First-principles data

Task: estimate the RPBE result for TiSi2 (Strukturbericht C54), (131) twin boundary, P on Si site (boundary solute density of one atom per 0.73 nm², a, b and c assigned from shortest to longest axis) (remark: not checked against measurements).
Answer: segregation energy from a substitutional site in bulk TiSi2 (negative if bound) (most stable site) -0.10 eV